compound & space group & system & functional & remark & magnetic moment [μB per atom] & experimental value \\
\hline
Fe-Co-Ga compound Fe5Co6Ga & Cmmm, #65 & - & SOGGA & - & 1.93 & - \\
Ta3TiMn8Al4 & Pm-3m & - & DFT (r2SCAN) & doubtful & 1.15 & - \\
MnB2 & P6/mmm & - & vdW-DF2 & - & 0.00 & saturation moment per atom = 0.0633 μB (AlB2 type) \\
strontium ruthenium iron oxide SrRuFeO6 & P-31c, #163 & -4.5% biaxial strain parallel to (0001) & DFT (PBEsol) & doubtful & 0.00 & - \\
Cr-Pd-Zn compound CrPd6Zn & P4/mmm, #123 & all spins aligned parallel & DFT (PBEsol) & - & 0.25 & - \\
Fe-Co-Pd compound FeCo9Pd2 & P3m1, #156 & at the lattice parameters of FeCo9Ni2 & HSE03 & doubtful: the cell isn't fully relaxed & 1.76 & - \\
Al-Co-Ni compound AlCo5Ni4 & P3m1, #156 & - & DFT (PBEsol) & - & 0.96 & - \\
Ni-Al compound Ni5Al & P4/mmm, #123 & - & MS-B86bl & - & 0.31 & - \\